Q: What does PBEsol+DMFT give for ZnTaVO6 in P1 (+3% biaxial strain in the (001) plane)?
A: The long-time d-shell moment in the paramagnet (maximum over sites) is 0.031 μ_B and the maximum instantaneous local moment of a d shell is 1.479 μ_B.